DFT results

Task: estimate the r²SCAN+rVV10 result for a rock-salt CaO supercell with 1 of its 16 Ca atoms replaced by Zn (vanishing stress tensor) (remark: not checked against measurements).
Answer: energy ΔE relative to a phase-separated mixture of 0.937 CaO (B1) and 0.063 ZnO (B4) 43.9 meV per formula unit